Calculated properties

Task: estimate the LDA result for a (101)-oriented TiO$_{2}$/SnO$_{2}$ superlattice in the rutile structure (2 and 1 cation planes in turn, stress-free, space group P21/c, the ideal rutile cell's axes) (remark: not checked against measurements; the rutile cell can't hold a distortion that may lower it).
Answer: length of lattice vector a 4.609 Å, cell length b 4.624 Å, unit cell parameter c 3.025 Å and volume per f.u. 32.23 Å³

Task: estimate the harmonic transition-state theory on RPBE//rev-vdW-DF2 result for the reaction CH* → C* + H* on Ir(211).
Answer: log10 k$_{f}$(200 °C) in s⁻¹ 3.9, log10 k$_{f}$(300 °C) in s⁻¹ 5.5, log10 k$_{f}$(400 °C) in s⁻¹ 6.7 and common logarithm of the rate constant of the back reaction in s⁻¹ per site, at 300 °C and unit coverages 5.7

Q: What does r²SCAN give for the 12 O atoms (those within 4 Å of the defect) at interstitial H (charge -1; as H on metal; nearest metals Ga at 1.6 Å, In at 1.8 Å, Ga at 3.3 Å, In at 3.3 Å and In at 3.5 Å) in amorphous In-Ga oxide (In:Ga = 1:1) (remark: not checked against measurements; a learned potential made the glass; usually not the lowest form at this charge; includes a lasting rearrangement of the glass; without the cell's charged background, about 0.2 eV higher per unit of positive charge)?
A: The site-averaged initial-state O 1s CLBE shift relative to the same sites without the defect is -0.19 eV.

Task: estimate the HSE06 result for a Zr atom (bonded to 7 O at 2.04 to 2.25 Å; 6.3 Å into the orthorhombic Hf0.5Zr0.5O2 from the interface) in a stack of orthorhombic Hf0.5Zr0.5O2(100) on amorphous SiO2 (remark: one small model of the interface; the alloy is an ordered stand-in).
Answer: q$_{IAO}$(Zr) in the ground state 1.61 e

Q: What does r²SCAN give for silicon dangling bond with two N neighbors and one O neighbor, near the interface between Si(001) and Si$_{2}$N$_{2}$O (3.4 Å into the amorphous Si2N2O from interface 2, total charge 0, reaction: Si-H + H2O → Si-OH + H2) (remark: one path at one site in one model; only H's modes are counted; not checked against measurements)?
A: The ZPE correction to E$_{a}$,fwd with ordinary hydrogen (protium) is -0.163 eV, the ZPE(TS) − ZPE(initial state), D isotope is -0.116 eV, the ΔZPE‡_rev (H) is 0.040 eV, the change in reverse barrier height due to zero-point energy, D case is 0.029 eV, the change in reaction energy due to zero-point energy, for hydrogen is -0.204 eV and the ΔE$_{ZPE}$ (reaction, D) is -0.144 eV.

Q: What does HSE06 + Boltzmann transport with a constant relaxation time give for cementite-type PPd$_{3}$ (r2SCAN structure, axes c < a < b) (remark: the same calculation in r2SCAN missed its lab check on Hall coefficients for a constant mean free path)?
A: The low-field ordinary Hall constant at 295 K for a field applied along the a direction (positive if hole-like) is 0.702 ×10⁻¹⁰ m³/C, the ordinary Hall coefficient for B ∥ b and ω$_{cτ}$ ≪ 1 at 295 K (R$_{H}$ < 0 for electrons) is -1.15 ×10⁻¹⁰ m³/C, the low-field ordinary Hall coefficient R$_{H}$ at 295 K for B ∥ c is -2.38 ×10⁻¹⁰ m³/C and the directionally averaged low-field Hall coefficient R$_{0}$ at T = 295 K is -0.943 ×10⁻¹⁰ m³/C.

Q: What does transition-state theory on PBE0-D3(BJ)//ωB97M-V give for the gas-phase reaction GaBr3 + NH3 → GaBr2(NH2) + HBr (remark: not checked against measurements; the saddle lies below the separated products; the barrier from the reactants' complex may be much higher)?
A: The log10(k′/s⁻¹), with k′ the pseudo-first-order rate constant at 100 Pa co-reactant and 200 °C is -2.5, the log10(k′/s⁻¹), with k′ the pseudo-first-order rate constant at 100 Pa co-reactant and 300 °C is -1.5 and the log10(k′/s⁻¹), with k′ the pseudo-first-order rate constant at 100 Pa co-reactant and 400 °C is -0.8.

Task: estimate the a collision-limit estimate on ωB97M(2)//PBE0-D3(BJ) result for the gas-phase reaction Ga(iPr)Cl2 → GaCl2 + iPr (remark: not checked against measurements).
Answer: upper-bound log10 k(p→∞) at 200 °C, with k in s⁻¹ -12.4, upper-bound log10 k(p→∞) at 300 °C, with k in s⁻¹ -6.8 and upper-bound log10 k(p→∞) at 400 °C, with k in s⁻¹ -2.9

Task: estimate the DD-PBE0 on HSE06 geometries result for a Mo$_{\mathrm{Hf}}$ center in m-HfO$_{2}$ (charge -3, spin 1/2, about C1 symmetry, nucleus: O with 3 Hf at 2.08 to 2.14 Å, 2.77 Å from the atom with the most spin) (remark: this charge is never the stable one).
Answer: isotropic ¹⁷O hyperfine constant A$_{iso}$ -18.6 MHz, ¹⁷O axial hyperfine parameter b with A∥ = a + 2b -3.13 MHz, ¹⁷O C$_{Q}$ 1.55 MHz and spin density integrated over the atom's Voronoi cell 0.028 electrons

Q: What does optB88-vdW//rev-vdW-DF2 give for the reaction Mo(acac)* → Mo* + acac* on Mo(321) (acac: acetylacetonate) (remark: the same calculation in rev-vdW-DF2 missed its lab check)?
A: The forward activation barrier from the adsorbed reactant is 0.39 eV.

Q: What does ωB97X-D3(BJ) give for gaseous HCS⁺ (singlet, cation of: thioformyl radical)?
A: The harmonic vibrational frequency of mode 1 of 4 (ascending order) is 837 cm^-1, the harmonic vibrational frequency of mode 2 of 4 (ascending order) is 838 cm^-1, the harmonic vibrational frequency of mode 3 of 4 (ascending order) is 1514 cm^-1 and the harmonic vibrational frequency of mode 4 of 4 (ascending order) is 3288 cm^-1.

Task: estimate the CCSD(T)//PBE0-D3(BJ) result for the gas-phase reaction AlH2(tBu) → AlH + isobutane (remark: not checked against measurements).
Answer: single-step enthalpy barrier at 298 K 229.7 kJ/mol